Calculated properties

| formula | system | theory | remark | result |
|---|---|---|---|---|
| oxygen vacancy (V_O) in amorphous InGaZnO4 quenched at 270 K/ps | simulation cell of 168 atoms, sample ID 1 | DD-PBE0 | a learned potential made the glass; not checked against measurements; the highest saddle's energy is only estimated; corrected for the glass's own relaxation | minimax barrier for long-range diffusion starting at the lowest-energy site, charge state +2 1.72 eV |
| interstitial hydrogen in amorphous indium zinc oxide (In:Zn = 1:1) | simulation cell of 162 atoms, sample ID 4 | DD-PBE0 | a learned potential made the glass; the activation energy is too high, to judge by measurements; corrected for the glass's own relaxation | minimax barrier for long-range diffusion starting at the lowest-energy site, charge state +1 1.50 eV |
| interstitial hydrogen in amorphous indium zinc oxide (In:Zn = 5:1) | simulation cell of 174 atoms, sample ID 7 | DFT (r2SCAN) | a learned potential made the glass; the activation energy is too high, to judge by measurements | minimax barrier for long-range diffusion starting at the lowest-energy site, charge state +1 1.20 eV |
| interstitial hydrogen in amorphous gallium zinc oxide (Ga:Zn = 5:1) | simulation cell of 174 atoms, sample ID 2 | DFT (r2SCAN) | a learned potential made the glass; the activation energy is too high, to judge by measurements | minimax barrier for long-range diffusion starting at the lowest-energy site, charge state +1 0.92 eV |